Calculated properties

According to PET-MAD-S 1.6 (machine-learned potential), Ti<sub>2</sub>Pb [No. 63] (remark: doubtful: it relaxed to a cell whose proportions differ from the given one's by over 8%) has an arithmetic mean of the Voigt and Reuss shear moduli of 42.48 GPa, a Hill Young's modulus E<sub>H</sub> of 110.6 GPa, a Hill-averaged Poisson ratio of 0.302, a longitudinal sound speed in the polycrystalline material of 4.135 km/s, a polycrystalline transverse sound velocity of 2.204 km/s and a Debye temperature from elastic wave velocities of 273.9 K. According to DFT-PBEsol, MgCaTe2 [P4/mmm] has a V/N of 28.7 Å^3/atom. At the PBEsol+SOC level, YTeH [No. 187] (-3.6% [0001] uniaxial strain) shows a calculated minimum direct band gap of 1.194 eV. At the hybrid DFT (HSE06) level, ScMgAu2 [P4/mmm] (remark: without LO-TO splitting) shows an ω<sub>max</sub>(Γ) of 263 1/cm.